r2SCAN with HSE06 band edges gives Al on C's site in C [Fd-3m] (with the pure elements as reservoirs) (remark: not converged with the cell's size; not checked against measurements) a defect formation energy E^f for a mid-gap Fermi level of 6.42 eV and a thermodynamically stable charge state at E_F = E_VBM + E_g/2 of -1 e.